CsRbMg2Bi2 [P4mm], neutral Bi vacancy (site 2 of 2), 48-atom cell
functional: MS0
remark: doubtful
calculated largest gap near EF: 0.805 eV

barium ferroniobate [Fm-3m, no. 225]
functional: PBEsol+DMFT
remark: not the ground state
maximum PM-phase persistent d-shell moment: 4.703 μ_B
largest instantaneous d-electron local moment: 4.731 μ_B

ordered SnS1.5Se0.5 [P-1, no. 2], 2D form, thickness 1 layer
functional: rVV10
remark: doubtful
directional harmonic mean hole mass ⟨1/mh*⟩⁻¹: 0.498 mₑ

MgZn3Se2Te2 [Cmm2]
functional: hybrid DFT (HSE06)
calculated band gap: 2.03 eV

Mn2FeGa [P4/mmm], neutral H interstitial, 32-atom cell, from the pure elements
functional: SevenNet-l3i5 (machine-learned potential)
ΔEf: -0.86 eV

Ca2TiPd3Sb4 [P-4m2], neutral Ca-on-Sb antisite (site 3 of 3), 30-atom cell
functional: DFT (PBEsol)
D(E) averaged from about 0.4 eV below to about 0.4 eV above EF: 0.516 states/eV per atom
DOS spin polarization near EF: 21.39 %
net spin magnetic moment per cell: 3.975 μ_B
max. atomic spin moment ms: 1.136 μ_B

Fe2Se2S [C2, no. 5]
functional: DFT (PBEsol)
mass density: 6.793 g/cm3
mean distance to the closest neighbouring atom: 2.266 angstrom
lattice constant a: 10.08 angstrom
b-axis length: 5.971 angstrom
cell parameter along the c axis: 5.922 angstrom
interaxial angle β in the conventional cell: 124.1 degrees

GaTi [I4_1/amd, no. 141]
functional: CHGNet 0.3.0 (machine-learned potential)
atomic volume: 16.4 Å³ per atom

Ca2PbBr6, Se substituting for Br (next to 1 Ca and 2 Pb) in a sheet, 1 in 18
functional: r2SCAN+rVV10
remark: doubtful: it includes the strain energy of another functional's geometry
substitutional energy: 2.62 eV

wolframite-type nickel(II) molybdate [P2/c, no. 13], Bi_Mo defect, on 1 of 8 sublattice sites
functional: DFT (PBEsol)
remark: not the ground state
net spin magnetic moment per cell: 14.95 μ_B
max. atomic spin moment ms: 1.452 μ_B

Ga3AlIn2N6 [Pm, no. 6]
functional: DFT (r2SCAN)
atomic volume: 12.5 Å³ per atom

FeCaO2Cl [C2/m, no. 12], (100) surface plane, 9.4 Å thick
functional: hybrid DFT (HSE06)
remark: not the ground state
max. atomic spin moment ms: 4.048 μ_B